Computed values

According to hybrid DFT (HSE06), a gallium vacancy near the interface of Al₂O₃ with the As-terminated (001) surface of In₀.₅Ga₀.₅As (interface 1, upper (001) surface of In₀.₅Ga₀.₅As, As-terminated, adjoining Al₂O₃: site 8.3 Å within In₀.₅Ga₀.₅As, bonded to 4 As) (remark: one site in one model; a metastable level; not converged with the cell's size; a broken-symmetry spin state; this method missed its lab check) has an E_T,vert(-1→-2) − E_V(In₀.₅Ga₀.₅As) of 0.35 eV, an energy gained by relaxing the defect in charge state -2 from the geometry of charge state -1 of 0.20 eV, an E_T,vert(-2→-1) − E_V(In₀.₅Ga₀.₅As) of 0.02 eV, an energy gained by relaxing the defect in charge state -1 from the geometry of charge state -2 of 0.13 eV and a configuration coordinate displacement ΔQ for the -1/-2 transition of 4.3 amu^½ Å.